Calculated properties

| Crystal | System | Method | Remark | Result |
|---|---|---|---|---|
| non-crystalline Al₂O₃ layer over a non-crystalline InGaZnO₄ underlayer | interstitial O (charge 0; 5.3 Å into the amorphous InGaZnO4 from the interface; nearest its centre are O at 0.0 Å, O at 1.4 Å and Ga at 1.9 Å) in a stack | PBEsol on HSE06 geometries | atoms' shifts narrowly missed their lab check; one small model of the interface; includes a wider rearrangement of the stack | initial-state ΔBE(O 1s) due to the defect (single atom, higher ΔBE of 2 site types 3.2 Å from defect center) 0.14 eV; initial-state contribution to the defect-induced O 1s binding-energy shift of an atom 3.3 Å from the defect's center -0.18 eV; initial-state contribution to the defect-induced Ga 2p binding-energy shift of an atom 3.4 Å from the defect's center -0.01 eV; initial-state contribution to the defect-induced In 3d binding-energy shift of an atom 3.5 Å from the defect's center -0.24 eV |
| non-crystalline SiO₂ layer over a non-crystalline InGaZnO₄ underlayer | O vacancy with added S (charge +6; 2.8 Å into the amorphous InGaZnO4 from the interface; nearest its centre are S at 0.0 Å, O at 1.5 Å and O at 1.5 Å) in a stack | PBEsol on HSE06 geometries | atoms' shifts narrowly missed their lab check; one small model of the interface; includes a wider rearrangement of the stack; an unsure alignment; atoms move off their sites; the passivant doesn't stay bonded at the defect | defect-induced O 1s core-level binding energy shift (initial-state approximation, single atom at 1.5 Å from the defect centre, lower-valued of 2 groups there) 1.67 eV; initial-state ΔBE(O 1s) due to the defect (single atom, higher ΔBE of 2 site types 1.5 Å from defect center) 1.74 eV; initial-state contribution to the defect-induced O 1s binding-energy shift of an atom 1.6 Å from the defect's center 2.10 eV; initial-state contribution to the defect-induced Zn 2p binding-energy shift of an atom 3.1 Å from the defect's center 0.49 eV; initial-state contribution to the defect-induced Ga 2p binding-energy shift of an atom 3.1 Å from the defect's center 1.23 eV; initial-state contribution to the defect-induced O 1s binding-energy shift of an atom 3.2 Å from the defect's center -0.32 eV |
| (0001) GaN capped with Al₂O₃ | interstitial H (charge +1; 2.1 Å into the amorphous Al2O3 from the interface at the N face (000-1) of GaN; nearest its centre are H at 0.0 Å, O at 1.0 Å and O at 1.6 Å) in a stack | PBEsol on HSE06 geometries | atoms' shifts narrowly missed their lab check; one small model of the interface; the glass has partly ordered; includes a wider rearrangement of the stack | initial-state contribution to the defect-induced O 1s binding-energy shift of an atom 3.3 Å from the defect's center 0.49 eV; initial-state contribution to the defect-induced O 1s binding-energy shift of an atom 3.4 Å from the defect's center -0.36 eV |
| SiO₂ on the (110) surface of Si₀.₇₅Ge₀.₂₅ constrained in plane to the silicon lattice | interstitial H (charge +1; 4.9 Å into the amorphous SiO2 from the interface; nearest its centre are H at 0.0 Å, O at 1.0 Å and O at 1.6 Å) in a stack | PBEsol on HSE06 geometries | atoms' shifts narrowly missed their lab check; one small model of the interface | defect-induced O 1s core-level binding energy shift (initial-state approximation, single atom at 2.8 Å from the defect centre, lower-valued of 2 groups there) 0.70 eV; initial-state ΔBE(O 1s) due to the defect (single atom, higher ΔBE of 2 site types 2.8 Å from defect center) 0.82 eV; initial-state contribution to the defect-induced O 1s binding-energy shift of an atom 3.0 Å from the defect's center 0.67 eV; initial-state contribution to the defect-induced O 1s binding-energy shift of an atom 3.1 Å from the defect's center 0.65 eV; initial-state contribution to the defect-induced O 1s binding-energy shift of an atom 3.3 Å from the defect's center 1.40 eV; initial-state contribution to the defect-induced O 1s binding-energy shift of an atom 3.5 Å from the defect's center 1.43 eV |
| a-Al₂O₃/bixbyite In₂O₃(001) | W on In's site with added H (charge +3; spin moment 1 μB; at the interface; nearest its centre are O at 0.9 Å, H at 1.5 Å and W at 1.5 Å) in a stack | PBEsol on HSE06 geometries | atoms' shifts narrowly missed their lab check; one small model of the interface; includes a wider rearrangement of the stack | defect-induced O 1s BE shift without final-state effects (mean of 2 atoms 2.9 Å from the defect center) 1.35 eV; initial-state contribution to the defect-induced O 1s binding-energy shift of an atom 3.0 Å from the defect's center 1.75 eV; initial-state contribution to the defect-induced In 3d binding-energy shift of an atom 3.0 Å from the defect's center 0.85 eV; initial-state contribution to the defect-induced Al 2p binding-energy shift of an atom 3.1 Å from the defect's center 1.06 eV; initial-state contribution to the defect-induced Al 2p binding-energy shift of an atom 3.6 Å from the defect's center 0.89 eV; initial-state contribution to the defect-induced Al 2p binding-energy shift of an atom 3.7 Å from the defect's center 0.94 eV |
| ZrO₂/SiO₂ gate stack on Si(001) | Si dangling bond (backed by three Si) (charge -1; 0.4 Å into the Si from the Si/SiO2 interface at the channel's lower face; nearest its centre are Si at 0.0 Å, Si at 2.3 Å and Si at 2.4 Å) in a stack | PBEsol on HSE06 geometries | atoms' shifts narrowly missed their lab check; one small model of the interface | defect-induced O 1s XPS binding energy shift in the initial-state approximation, averaged over the 3 atoms forming the higher-valued of 2 sets located 3.5 Å from the center of the defect -0.24 eV; initial-state contribution to the defect-induced Si 2p binding-energy shift of an atom 3.5 Å from the defect's center -0.17 eV; defect-induced Si 2p BE shift without final-state effects (mean of 2 atoms 3.7 Å from the defect center) -0.33 eV; initial-state contribution to the defect-induced Si 2p binding-energy shift of an atom 3.8 Å from the defect's center -0.31 eV; defect-induced Si 2p BE shift without final-state effects (mean of 3 atoms 3.9 Å from the defect center) -0.30 eV; initial-state contribution to the defect-induced O 1s binding-energy shift of an atom 3.9 Å from the defect's center -0.22 eV |
| orthorhombic Hf₀.₅Zr₀.₅O₂(100) film on an amorphous SiO₂ substrate | O vacancy with added F (charge -1; 0.7 Å into the orthorhombic Hf0.5Zr0.5O2 from the interface; nearest its centre are F at 0.0 Å, Hf at 2.1 Å and Zr at 2.2 Å) in a stack | PBEsol on HSE06 geometries | atoms' shifts narrowly missed their lab check; one small model of the interface; the alloy is an ordered stand-in | defect-induced O 1s core-level binding energy shift (initial-state approximation, single atom at 3.1 Å from the defect centre, lower-valued of 2 groups there) -0.33 eV; initial-state ΔBE(O 1s) due to the defect (single atom, higher ΔBE of 2 site types 3.1 Å from defect center) -0.17 eV; initial-state contribution to the defect-induced Hf 4f binding-energy shift of an atom 3.1 Å from the defect's center -0.10 eV |
| HfO₂ layer on the (001) surface of silicon | O vacancy (charge +2; 5.3 Å into the amorphous HfO2 from the interface; nearest its centre are O at 0.4 Å, Hf at 2.1 Å and Hf at 2.1 Å) in a stack | PBEsol on HSE06 geometries | atoms' shifts narrowly missed their lab check; one small model of the interface; includes a wider rearrangement of the stack; atoms move off their sites; the defect has rebonded away from its first site | initial-state contribution to the defect-induced O 1s binding-energy shift of an atom 0.4 Å from the defect's center 0.63 eV; defect-induced Hf 4f core-level binding energy shift (initial-state approximation, single atom at 2.1 Å from the defect centre, lower-valued of 2 groups there) 0.34 eV; initial-state ΔBE(Hf 4f) due to the defect (single atom, higher ΔBE of 2 site types 2.1 Å from defect center) 0.74 eV; initial-state contribution to the defect-induced Hf 4f binding-energy shift of an atom 2.2 Å from the defect's center 0.41 eV; defect-induced O 1s core-level binding energy shift (initial-state approximation, single atom at 2.6 Å from the defect centre, 3rd highest in value of 3 groups there) 0.42 eV; defect-induced initial-state O 1s binding-energy shift for one atom 2.6 Å from the defect center (2nd highest value among 3 site types at that distance) 0.61 eV |
| a-HfO₂/1L-WS₂ heterostructure | O vacancy (charge +2; 6.2 Å into the amorphous HfO2 from the interface; nearest its centre are O at 2.3 Å, O at 2.3 Å and O at 2.4 Å) in a stack | PBEsol on HSE06+D3(BJ) geometries | atoms' shifts narrowly missed their lab check; one small model of the interface; includes a wider rearrangement of the stack | initial-state ΔBE(O 1s) due to the defect (single atom, higher ΔBE of 2 site types 2.7 Å from defect center) 0.44 eV; defect-induced Hf 4f core-level binding energy shift (initial-state approximation, single atom at 2.7 Å from the defect centre, lower-valued of 2 groups there) -0.10 eV; initial-state ΔBE(Hf 4f) due to the defect (single atom, higher ΔBE of 2 site types 2.7 Å from defect center) 0.11 eV; initial-state contribution to the defect-induced O 1s binding-energy shift of an atom 2.8 Å from the defect's center 0.42 eV; initial-state contribution to the defect-induced Hf 4f binding-energy shift of an atom 3.0 Å from the defect's center 0.22 eV; defect-induced O 1s core-level binding energy shift (initial-state approximation, single atom at 3.5 Å from the defect centre, lower-valued of 2 groups there) 0.15 eV |
| SiO₂/4H-SiC(112̄0) stack | O vacancy (charge 0; 3.9 Å into the amorphous SiO2 from the interface; nearest its centre are Si at 1.3 Å, Si at 1.4 Å and O at 2.2 Å) in a stack | PBEsol on HSE06 geometries | atoms' shifts narrowly missed their lab check; one small model of the interface | initial-state contribution to the defect-induced O 1s binding-energy shift of an atom 2.6 Å from the defect's center -0.01 eV; initial-state contribution to the defect-induced O 1s binding-energy shift of an atom 2.8 Å from the defect's center 0.05 eV; initial-state contribution to the defect-induced O 1s binding-energy shift of an atom 3.4 Å from the defect's center 0.03 eV; initial-state contribution to the defect-induced Si 2p binding-energy shift of an atom 3.4 Å from the defect's center 0.05 eV; initial-state contribution to the defect-induced Si 2p binding-energy shift of an atom 3.8 Å from the defect's center 0.18 eV; defect-induced Si 2p BE shift without final-state effects (mean of 2 atoms 3.9 Å from the defect center) -0.03 eV |
| non-crystalline HfO₂ layer over a non-crystalline InGaZn₄O₇ underlayer | O vacancy with added 2 H (charge +4; 0.5 Å into the amorphous InGaZn4O7 from the interface; nearest its centre are H at 0.6 Å, O at 1.0 Å and H at 1.5 Å) in a stack | PBEsol on HSE06 geometries | atoms' shifts narrowly missed their lab check; one small model of the interface; includes a wider rearrangement of the stack; an unsure alignment; atoms move off their sites; the passivant doesn't stay bonded at the defect; the defect has rebonded away from its first site | initial-state contribution to the defect-induced O 1s binding-energy shift of an atom 4.1 Å from the defect's center 0.26 eV |
| HfO₂/SiO₂ gate stack on Si(001) | O vacancy (charge +2; 1.1 Å into the amorphous HfO2 from the SiO2/HfO2 interface nearest the channel's upper face; nearest its centre are O at 2.0 Å, O at 2.2 Å and Hf at 2.3 Å) in a stack | PBEsol on HSE06 geometries | atoms' shifts narrowly missed their lab check; one small model of the interface; includes a wider rearrangement of the stack | initial-state contribution to the defect-induced O 1s binding-energy shift of an atom 2.0 Å from the defect's center 0.48 eV; initial-state contribution to the defect-induced O 1s binding-energy shift of an atom 2.2 Å from the defect's center 0.65 eV; initial-state contribution to the defect-induced Hf 4f binding-energy shift of an atom 2.3 Å from the defect's center 0.31 eV; initial-state contribution to the defect-induced Hf 4f binding-energy shift of an atom 2.4 Å from the defect's center 0.38 eV; initial-state contribution to the defect-induced Hf 4f binding-energy shift of an atom 2.5 Å from the defect's center 0.48 eV; initial-state contribution to the defect-induced O 1s binding-energy shift of an atom 2.8 Å from the defect's center 0.30 eV |